DFT results

Within r2SCAN, HfTiNi2Cu2Al2 (P-4m2) is found to have an interband ε2 (0.5 eV) of 13, an interband ε2 (0.75 eV) of 44, an interband ε2 (1 eV) of 45, an interband ε2 (1.25 eV) of 32, an interband ε2 (1.5 eV) of 22 and an interband ε2 (2 eV) of 12.
Within r2SCAN, the yttrium aluminum sulfide Y6AlS5 (C2/m, no. 12) is found to have an interband ε2 (3 eV) of 5.6 and an interband ε2 (5 eV) of 4.7.
Within r2SCAN, the calcium rhodium gallium germanide Ca2Rh5Ga2Ge (P4/mbm, no. 127) is found to have an interband ε2 (3 eV) of 11 and an interband ε2 (5 eV) of 8.5.
Within r2SCAN, intermetallic Ti2Pd9Bi (P4/mmm, no. 123) is found to have an interband ε2 (3 eV) of 23 and an interband ε2 (5 eV) of 6.3.
Within r2SCAN, intermetallic Sr3Ni3Ga8 (Immm, no. 71) is found to have an interband ε2 (0.5 eV) of 51, an interband ε2 (0.75 eV) of 38, an interband ε2 (1 eV) of 37, an interband ε2 (1.25 eV) of 30, an interband ε2 (1.5 eV) of 24 and an interband ε2 (2 eV) of 20.
intermetallic SrCa2RhIn (P4/mmm, no. 123) was studied in r2SCAN, where its interband ε2 (3 eV) equals 7.6 and its interband ε2 (5 eV) equals 4.0.
YTi2Rh3 (P4/mmm) was studied in r2SCAN, where its interband ε2 (3 eV) equals 18 and its interband ε2 (5 eV) equals 11.
Within r2SCAN, the lanthanum yttrium platinum germanide La2YPt3Ge4 (P-4m2, no. 115) is found to have an interband ε2 (3 eV) of 13 and an interband ε2 (5 eV) of 7.7.
Zr2NbB6 (P6/mmm) was studied in r2SCAN, where its interband ε2 (0.5 eV) equals 34, its interband ε2 (0.75 eV) equals 26, its interband ε2 (1 eV) equals 25, its interband ε2 (1.25 eV) equals 24, its interband ε2 (1.5 eV) equals 19 and its interband ε2 (2 eV) equals 17.
Within r2SCAN, intermetallic BaMg2Au4Al (R-3m, no. 166) is found to have an interband ε2 (0.5 eV) of 78, an interband ε2 (0.75 eV) of 43, an interband ε2 (1 eV) of 28, an interband ε2 (1.25 eV) of 22, an interband ε2 (1.5 eV) of 24 and an interband ε2 (2 eV) of 21.
Within r2SCAN, intermetallic K3Au5In (Imma, no. 74) is found to have an interband ε2 (0.5 eV) of 24, an interband ε2 (0.75 eV) of 17, an interband ε2 (1 eV) of 22, an interband ε2 (1.25 eV) of 26, an interband ε2 (1.5 eV) of 23 and an interband ε2 (2 eV) of 17.
Hf2Sb3Te (Cm) was studied in r²SCAN+rVV10, where its interband ε2 (3 eV) equals 17 and its interband ε2 (5 eV) equals 13.
intermetallic RuPd2Pt2 (R-3m, no. 166) was studied in r2SCAN, where its interband ε2 (3 eV) equals 13 and its interband ε2 (5 eV) equals 5.0.
Within r2SCAN, the dysprosium iridium silicide DyIr2Si2 (P4/nmm, no. 129) is found to have an interband ε2 (0.5 eV) of 41, an interband ε2 (0.75 eV) of 32, an interband ε2 (1 eV) of 38, an interband ε2 (1.25 eV) of 28, an interband ε2 (1.5 eV) of 17 and an interband ε2 (2 eV) of 16.
Within r2SCAN, GeLaNNi2 (Cmcm, no. 63) is found to have an interband ε2 (3 eV) of 7.5 and an interband ε2 (5 eV) of 7.3.
the magnesium copper tin phosphide MgCuSn2P4 (I-4, no. 82) was studied in r2SCAN, where its interband ε2 (3 eV) equals 7.3 and its interband ε2 (5 eV) equals 12.
the lanthanum magnesium nickel germanide La2MgNi4Ge3 (P-4m2, no. 115) was studied in r2SCAN, where its interband ε2 (3 eV) equals 9.6 and its interband ε2 (5 eV) equals 7.9.
Cu5AgZn6 (Cmmm) was studied in r2SCAN, where its interband ε2 (3 eV) equals 10 and its interband ε2 (5 eV) equals 5.3.
intermetallic SrRh2Sn2 (I4/mmm, no. 139) was studied in r2SCAN, where its interband ε2 (0.5 eV) equals 35, its interband ε2 (0.75 eV) equals 27, its interband ε2 (1 eV) equals 24, its interband ε2 (1.25 eV) equals 20, its interband ε2 (1.5 eV) equals 22 and its interband ε2 (2 eV) equals 14.
SrAu6Zn (P4/mmm) was studied in r2SCAN, where its interband ε2 (3 eV) equals 6.6 and its interband ε2 (5 eV) equals 4.7.
Within r2SCAN, Ga4Sn (C2/m) is found to have an interband ε2 (3 eV) of 15 and an interband ε2 (5 eV) of 3.3.
Mo2Se3Te (Pm, no. 6) was studied in r²SCAN+rVV10, where its interband ε2 (0.5 eV) equals 14, its interband ε2 (0.75 eV) equals 16, its interband ε2 (1 eV) equals 14, its interband ε2 (1.25 eV) equals 11, its interband ε2 (1.5 eV) equals 11 and its interband ε2 (2 eV) equals 7.6.
CsCl-type HgLu was studied in r2SCAN, where its interband ε2 (0.5 eV) equals 19, its interband ε2 (0.75 eV) equals 13, its interband ε2 (1 eV) equals 11, its interband ε2 (1.25 eV) equals 13, its interband ε2 (1.5 eV) equals 14 and its interband ε2 (2 eV) equals 18.
SrAgGa (Pnma) was studied in r2SCAN, where its interband ε2 (0.5 eV) equals 79, its interband ε2 (0.75 eV) equals 54, its interband ε2 (1 eV) equals 28, its interband ε2 (1.25 eV) equals 18, its interband ε2 (1.5 eV) equals 17 and its interband ε2 (2 eV) equals 18.
Within r2SCAN, intermetallic Ca2LaSn (P4/mmm, no. 123) is found to have an interband ε2 (0.5 eV) of 20, an interband ε2 (0.75 eV) of 26, an interband ε2 (1 eV) of 18, an interband ε2 (1.25 eV) of 18, an interband ε2 (1.5 eV) of 14 and an interband ε2 (2 eV) of 15.
intermetallic VNi2Ir (I-4m2, no. 119) was studied in r2SCAN, where its interband ε2 (0.5 eV) equals 67, its interband ε2 (0.75 eV) equals 48, its interband ε2 (1 eV) equals 40, its interband ε2 (1.25 eV) equals 38, its interband ε2 (1.5 eV) equals 44 and its interband ε2 (2 eV) equals 48.
Within r2SCAN, Sc2AgGa2 (P4/mbm) is found to have an interband ε2 (3 eV) of 9.6 and an interband ε2 (5 eV) of 12.
Within r2SCAN, Zn2Ga7Al2 (C2/m) is found to have an interband ε2 (0.5 eV) of 197, an interband ε2 (0.75 eV) of 144, an interband ε2 (1 eV) of 109, an interband ε2 (1.25 eV) of 76, an interband ε2 (1.5 eV) of 57 and an interband ε2 (2 eV) of 28.
Within r2SCAN, As2AuSb (C2/m, no. 12) is found to have an interband ε2 (0.5 eV) of 29, an interband ε2 (0.75 eV) of 34, an interband ε2 (1 eV) of 38, an interband ε2 (1.25 eV) of 38, an interband ε2 (1.5 eV) of 27 and an interband ε2 (2 eV) of 20.
Within r2SCAN, Sc2Cu2Sn (P4/mbm) is found to have an interband ε2 (3 eV) of 13 and an interband ε2 (5 eV) of 6.6.
the lanthanum magnesium iridium germanide La2MgIr4Ge3 (P-4m2, no. 115) was studied in r2SCAN, where its interband ε2 (0.5 eV) equals 30, its interband ε2 (0.75 eV) equals 31, its interband ε2 (1 eV) equals 25, its interband ε2 (1.25 eV) equals 21, its interband ε2 (1.5 eV) equals 18 and its interband ε2 (2 eV) equals 16.
Within r2SCAN, YRh2In (P4/mmm) is found to have an interband ε2 (3 eV) of 9.5 and an interband ε2 (5 eV) of 10.